DFT results

Within hybrid DFT (HSE06), tetragonal Ba2SeH2 in I4/mmm (-1% biaxial strain in the (100) plane) is found to have an atomic volume of 23.9 Å3/atom.